According to vdW-DF2, the point defect Sb_Se (site 3 of 3) in a sheet of As2Se3 (substitution level 1/18) (remark: doubtful) has an E_vac − E_F of 5.15 eV.

At the r²SCAN level, a (001)-oriented surface of stishovite (SiO2) (12.1 Å thick) shows a conduction band minimum below the vacuum level of 3.57 eV. When SiO2 (amorphous) is measured, the electron affinity is 0.9 eV (300 K, approximate).

At the PBE level, the Ga3AsSb2(11-20) surface (P3m1, #156) (6.4 Å thick) shows a calculated direct gap E_g,dir of 0.553 eV.

At the PBEsol level, the point defect V_Ti^× (15-fold site) in hexagonal Ti5Si3 (32-atom supercell) shows an average DOS within approximately ±0.4 eV of the Fermi level of 0.718 states/eV per atom.

According to SevenNet-l3i5 (machine-learned potential), the PbFCl(11-20) surface (P63/mmc, #194) (4.3 Å thick) has an E_surf of 0.15 J/m².

At the PBEsol level, the rock salt AlN(001) surface (12.2 Å thick) shows an average nearest-neighbour interatomic distance of 2.019 angstrom, a film thickness measured between the outermost atomic centers of 10.23 angstrom and a shortest interatomic distance of 2.003 angstrom.

At the PBEsol level, the point defect Bi_Sn in half-Heusler ScAuSn (substitution level 1/8) shows a lattice parameter along the a axis of 6.440 angstrom, an average nearest-neighbor distance at the 4-coordinate dopant site of 2.860 angstrom and a change in average atomic volume of 1.080 %.

At the MACE-MPA-0 (machine-learned potential) level, the (0001) surface of D019 WCo3 (P63/mmc) (8.2 Å film) shows an E_surf of 2.62 J/m².

According to MACE-MPA-0 (machine-learned potential), the (10-10) surface of W2Mo (P-3m1) (15.4 Å film) has an E_surf of 3.64 J/m².

At the HSE06@PBE level, ordered Ge0.5Si0.5O2 (Cmmm, #65) (biaxially strained by +1% in the (001) plane (tetragonal {001})) shows a calculated widest gap in the density of states around E_F of 4.757 eV and a calculated energy of the lowest unoccupied state relative to the highest occupied state of 4.757 eV.

At the revTPSS level, Pb6TeS2Se3 (Cm, #8) shows a ΔE_mix vs. Cm Pb2SSe and Cm Pb2TeSe of 5.546 meV atom⁻¹.

According to PBEsol, the FePd(11-20) surface (R-3m, #166) (5.3 Å thick) has an average DOS within approximately ±0.2 eV of the Fermi level of 0.853 states/eV per atom, an electron spin polarization in an energy window around E_F of -67.87 % and a highest spin magnetic moment among all atomic sites of 3.011 μ_B.

According to PBE, the point defect V_Zr^× in Zr2MoRh3 (R-3m, #166) (24-atom supercell) has an average outward movement of the atoms coordinating the defect site of -0.042 angstrom and a greatest distance moved by any host atom of 0.406 angstrom.

At the PBE level, YScInN3 (Imm2, #44) shows a lattice parameter along the a axis of 3.341 angstrom, a unit cell dimension b of 4.742 angstrom and a length of lattice vector c of 9.929 angstrom.

According to optB88-vdW, ordered W0.5Mo0.5Se1.5Te0.5 (Pmc21, #26) has a hole effective mass m_h* harmonically averaged over directions of 1.058 m_e.

According to PBE, the TiCrAlC(10-10) surface (P-3m1, #164) (7.7 Å thick) (remark: doubtful) has an E_vac − E_F of 3.89 eV.